{"compound": "RhCu", "space_group": "Amm2", "method": "optPBE-vdW", "near-Fermi-level density of states (DOS, window half-width ≈ 0.2 eV) [states/eV per atom]": 1.429}
{"compound": "platinum", "system": "+1.5% biaxial strain parallel to (111)", "method": "r2SCAN+SOC", "near-Fermi-level density of states (DOS, window half-width ≈ 0.2 eV) [states/eV per atom]": 1.555, "Fermi velocity averaged over the Fermi surface [10⁵ m/s]": 4.121, "ħω_p (directional average) [eV]": 7.517, "unscreened plasma energy in the basal plane [eV]": 7.293, "c-axis unscreened plasma energy [eV]": 7.947, "ρ_0λ averaged over transport directions [10⁻¹⁶ Ω m²]": 4.427, "expt.": "unstrained Pt (Fm-3m): plasma energy = 5.1 eV; unstrained Pt (fcc, Fm-3m): plasma energy = 5.15 eV (optical)"}